Simulation summary

Task: estimate the r2SCAN meta-GGA result for Ag2AlBiO12Te2Zn2 (I41/acd, tetragonal).
Answer: formation energy -1.37 eV/atom

Task: estimate the r2SCAN meta-GGA result for B3BeNi4W4 (Pm, monoclinic).
Answer: formation energy -0.33 eV/atom

Task: estimate the GGA-PBEsol result for Mg5RhY (Cmcm, orthorhombic).
Answer: formation energy -0.27 eV/atom

Q: What does r2SCAN meta-GGA give for Ca4LaBiTa2O12 (R3)?
A: The formation energy is -3.10 eV/atom.

Task: estimate the HSE06 hybrid DFT result for chalcopyrite lithium indium telluride.
Answer: formation energy -0.77 eV/atom

Measurements on Nb5Si3 (I4/mcm) find a formation enthalpy of -0.6287 eV/atom (298 K).
Q: What does r2SCAN meta-GGA give for Nb5Si3 (pentaniobium trisilicide) (I4/mcm, tetragonal)?
A: The formation energy is -0.74 eV/atom.

Task: estimate the r2SCAN meta-GGA result for La8NiRh5 (I-4, tetragonal).
Answer: formation energy -0.66 eV/atom

Task: estimate the r2SCAN meta-GGA result for CN2OY4 (R-3m, rhombohedral).
Answer: formation energy -1.90 eV/atom

Q: What does r2SCAN meta-GGA give for AlGa4Mg2 (I4/mmm, tetragonal)?
A: The formation energy is -0.11 eV/atom.

Q: What does r2SCAN meta-GGA give for Ti4AlSiN2 (Pmma)?
A: The formation energy is -1.31 eV/atom.

Task: estimate the r2SCAN meta-GGA result for CuW2O6 (R32).
Answer: formation energy -1.94 eV/atom

Task: estimate the r2SCAN meta-GGA result for Sc3HfIr8Al4 (Pm-3m).
Answer: formation energy -1.07 eV/atom